bare Ru(0001), Ge atom (in ClGe; bonded to Cl, and to 3 Ru of the surface) of reacted GeCl4 (split into ClGe (on Ru) and 3 × Cl (on Ru)), coverage 0.99 per nm² | r2SCAN ΔSCF on r2SCAN+rVV10 geometries (remark: not checked against measurements; a 3p hole stands in for the 3d one; other products may be lower) | Ge 3d5/2 binding energy shift relative to Ge bonded to 4 Cl in gas-phase GeCl4, with the work function of the adsorbate-free surface added: -5.49 eV | initial-state component of the Ge 3d5/2 XPS chemical shift with respect to Ge coordinated by 4 Cl in gaseous GeCl4, after addition of the adsorbate-free substrate's work function: -2.21 eV | Ge 3d5/2 binding-energy shift due to final-state effects, relative to germanium bonded to 4 chlorine atoms in gaseous GeCl4, after adding the work function of the surface without adsorbates: -3.28 eV
Si(100)-(2×1), with one H on each dimer atom, Ge atom (in Cl3Ge; bonded to 3 Cl, and to Si of the surface) of reacted GeCl4 (split into Cl3Ge (on Si) and Cl (on Si)), coverage 0.85 per nm² | PBEsol ΔSCF on r2SCAN+rVV10 geometries (remark: not checked against measurements; a 3p hole stands in for the 3d one; other products may be lower) | Ge 3d5/2 core-level shift with respect to Ge bound to 4 Cl atoms in gaseous GeCl4: -3.39 eV
silanol-terminated SiO2 (α-cristobalite, (101) face) with 4.9 single ≡Si–OH sites per nm², Ge atom (bonded to 4 F, and to O of the surface) of intact adsorbed GeF4, coverage 0.61 per nm² | r2SCAN ΔSCF on r2SCAN+rVV10 geometries (remark: not checked against measurements; a 3p hole stands in for the 3d one; at best metastable, as a reacted form is lower) | Ge 3d5/2 core-level shift with respect to Ge bound to 4 F atoms in gaseous GeF4: -1.77 eV | initial-state part of BE(Ge 3d5/2) − BE(3d5/2 of Ge bonded to 4 F in GeF4 gas): -0.70 eV | final-state contribution to the Ge 3d5/2 core-level shift relative to Ge bonded to 4 F in gas-phase GeF4: -1.07 eV
adsorbate-free Co(0001), Ge atom (in GeH; bonded to H, and to 3 Co of the surface) of reacted GeH4 (split into GeH (on Co) and 3 × H (on Co)), coverage 1.19 per nm² | PBEsol ΔSCF on r2SCAN+rVV10 geometries (remark: not checked against measurements; a 3p hole stands in for the 3d one; other products may be lower) | Ge 3d5/2 binding energy shift relative to Ge bonded to 4 H in gas-phase GeH4, with the work function of the adsorbate-free surface added: -2.72 eV
Si0.5Ge0.5(100)-(2×1) with the dangling bond of every dimer atom saturated by one H, Ge atom (in Cl3Ge; bonded to 3 Cl, and to Ge of the surface) of reacted GeCl4 (split into Cl3Ge (on Ge) and Cl (on Si)), coverage 0.82 per nm² | PBEsol ΔSCF on r2SCAN+rVV10 geometries (remark: not checked against measurements; one random arrangement of the alloy; a 3p hole stands in for the 3d one; other products may be lower) | Ge 3d5/2 core-level shift with respect to Ge bound to 4 Cl atoms in gaseous GeCl4: -3.51 eV
bare NiSi(010), in the setting Pnma, whose b is the shortest axis, Ge atom (in Cl2Ge; bonded to 2 Cl, and to Ni of the surface) of reacted GeCl4 (split into Cl3Ge (on Ni and Si) and Cl (on Si)), coverage 0.89 per nm² | PBEsol ΔSCF on r2SCAN+rVV10 geometries (remark: not checked against measurements; the thin slab distorts; the surface is metastable, as it has a lower form; a 3p hole stands in for the 3d one; other products may be lower) | Ge 3d5/2 binding energy shift relative to Ge bonded to 4 Cl in gas-phase GeCl4, with the work function of the adsorbate-free surface added: -4.11 eV
bare Ir(111), Ge atom (in GeH; bonded to H, and to 3 Ir of the surface) of reacted GeH4 (split into GeH (on Ir) and 3 × H (on Ir)), coverage 0.98 per nm² | PBEsol ΔSCF on r2SCAN+rVV10 geometries (remark: not checked against measurements; a 3p hole stands in for the 3d one; other products may be lower) | Ge 3d5/2 binding energy shift relative to Ge bonded to 4 H in gas-phase GeH4, with the work function of the adsorbate-free surface added: -1.78 eV
surface-hydroxylated (0001) α-Al2O3 (areal density of bridging OH = 15.3 nm⁻²), Ge atom (bonded to 4 F, and to O of the surface) of intact adsorbed GeF4, coverage 0.73 per nm² | HSE06 ΔSCF on r2SCAN+rVV10 geometries (remark: not checked against measurements; a 3p hole stands in for the 3d one; less sure, as electrons probably drifted into a level that the hole pulls down) | Ge 3d5/2 core-level shift with respect to Ge bound to 4 F atoms in gaseous GeF4: -3.75 eV
adsorbate-free Cu(111), Ge atom (bonded to 3 Cu of the surface) of reacted GeI4 (split into GeI (on Cu) and 3 × I (on Cu)), coverage 1.14 per nm² | PBEsol ΔSCF on r2SCAN+rVV10 geometries (remark: not checked against measurements; a 3p hole stands in for the 3d one; other products may be lower) | Ge 3d5/2 binding energy shift relative to Ge bonded to 4 I in gas-phase GeI4, with the work function of the adsorbate-free surface added: -4.06 eV
adsorbate-free Rh(111), Ge atom (in GeH; bonded to H, and to 3 Rh of the surface) of reacted GeH4 (split into GeH (on Rh) and 3 × H (on Rh)), coverage 1.01 per nm² | RPBE ΔSCF on r2SCAN+rVV10 geometries (remark: not checked against measurements; a 3p hole stands in for the 3d one; other products may be lower) | Ge 3d5/2 binding energy shift relative to Ge bonded to 4 H in gas-phase GeH4, with the work function of the adsorbate-free surface added: -2.86 eV
clean CoSi2(111) with the surface stacking sequence Si/Co/Si, Ge atom (in Cl3Ge; bonded to 3 Cl, and to Co of the surface) of reacted GeCl4 (split into Cl3Ge (on Co and Si) and Cl (on Co and Si)), coverage 0.91 per nm² | r2SCAN ΔSCF on r2SCAN+rVV10 geometries (remark: not checked against measurements; a 3p hole stands in for the 3d one; other products may be lower) | Ge 3d5/2 binding energy shift relative to Ge bonded to 4 Cl in gas-phase GeCl4, with the work function of the adsorbate-free surface added: -3.56 eV | initial-state component of the Ge 3d5/2 XPS chemical shift with respect to Ge coordinated by 4 Cl in gaseous GeCl4, after addition of the adsorbate-free substrate's work function: -0.76 eV | Ge 3d5/2 binding-energy shift due to final-state effects, relative to germanium bonded to 4 chlorine atoms in gaseous GeCl4, after adding the work function of the surface without adsorbates: -2.80 eV